Compound  Case  Functional  Remark  Quadrupole coupling C_Q of ¹¹⁵In [MHz]
In-Zn-O in the amorphous phase (In:Zn at. ratio 5:1)  In atom (bonded to 5 O at 2.03 to 2.26 Å), defect-free quenched configuration #6  r2SCAN with semicore states  such values missed their lab check, which had only other elements; a learned potential made the glass  154